Computed values

Q: What does r2SCAN give for HfN (Fm-3m) (in shear on (111) along [11-2], other stresses relaxed) (remark: past the first instability in r2SCAN)?
A: The strain energy (at 28% shear strain) is 456.7 meV/atom, the strain energy (at 31.5% shear strain) is 552.8 meV/atom, the strain energy (at 35% shear strain) is 652.8 meV/atom, the strain energy (at 38.5% shear strain) is 756.2 meV/atom, the strain energy (at 42% shear strain) is 861.5 meV/atom and the strain energy (at 45.5% shear strain) is 972.3 meV/atom.

Task: estimate the PBEsol result for Ni (nickel) (Fm3̄m, cubic) (in tension along [111], other stresses relaxed) (remark: past the first instability in PBEsol).
Answer: strain energy (at 30% tensile strain) 544.6 meV/atom

Task: estimate the r2SCAN result for ZrN (zirconium nitride) (Fm3̄m, cubic) (in biaxial tension in (100), equal strains in the plane, free along its normal) (remark: past the first instability in r2SCAN).
Answer: strain energy (at 10% biaxial strain) 319.0 meV/atom, strain energy (at 12% biaxial strain) 427.9 meV/atom, strain energy (at 14% biaxial strain) 541.5 meV/atom, strain energy (at 16% biaxial strain) 656.5 meV/atom, strain energy (at 18% biaxial strain) 771.9 meV/atom and strain energy (at 20% biaxial strain) 885.9 meV/atom

Q: What does PBEsol give for Fe (iron) (Im3̄m, cubic) (in tension along [110], other stresses relaxed) (remark: past the first instability in PBEsol)?
A: The strain energy (at 30% tensile strain) is 501.9 meV/atom, the strain energy (at 32.5% tensile strain) is 562.1 meV/atom, the strain energy (at 35% tensile strain) is 622.2 meV/atom, the strain energy (at 37.5% tensile strain) is 681.8 meV/atom and the strain energy (at 40% tensile strain) is 740.3 meV/atom.